r²SCAN+rVV10 run on Au(111) deposited on TiSi-terminated Ti5Si3(0001) (remark: this method failed its lab check) finished: Wad (capped at 2γ_metal) = 2.15 J/m^2
r²SCAN+rVV10 run on Au(111) deposited on Ni2B(112) finished: Wad (capped at 2γ_metal) = 2.90 J/m^2
r²SCAN+rVV10 run on Zn(0001) deposited on MoN(0001) finished: Wad (capped at 2γ_metal) = 1.60 J/m^2
r²SCAN+rVV10 run on Zn(0001) deposited on TaN-terminated Ta2N(−12−11) finished: Wad (capped at 2γ_metal) = 1.41 J/m^2
r²SCAN+rVV10 run on TiN(001) deposited on Mo2N(100) finished: Wad (capped at 2γ_metal) = 3.14 J/m^2